DFT results

Calculations on In2CdCu2S5 in Cm (temperature: 300) with Boltzmann equation in r²SCAN yield a r2SCAN direction-averaged lattice thermal conductivity κ_L at room temperature of 5.98 W/(m·K), a lattice thermal conductivity along the least conductive direction at room temperature (BTE, r2SCAN) of 5.49 W/(m·K), a κ_L,max/κ_L,min at room temperature (r2SCAN, BTE) of 1.20, a ⟨Γ/ω⟩ (phonon BTE, r2SCAN, 300 K) of 2.20 % and a coherence fraction κ_C/(κ_P + κ_C) at room temperature from r2SCAN BTE calculations of 2.08 %.
Calculations on Al2(CN2)C in P-4m2 (temperature: 300) with Boltzmann equation in r²SCAN yield a r2SCAN direction-averaged lattice thermal conductivity κ_L at room temperature of 53.85 W/(m·K), a lattice thermal conductivity along the least conductive direction at room temperature (BTE, r2SCAN) of 35.67 W/(m·K), a κ_L,max/κ_L,min at room temperature (r2SCAN, BTE) of 1.76, a ⟨Γ/ω⟩ (phonon BTE, r2SCAN, 300 K) of 0.80 % and a coherence fraction κ_C/(κ_P + κ_C) at room temperature from r2SCAN BTE calculations of 0.40 %.